TaNb3P4 (space group C2) / DFT (PBEsol) / average distance between Nb and its 6 nearest neighbours 2.520 angstrom / average distance between Ta and its 6 nearest neighbours 2.520 angstrom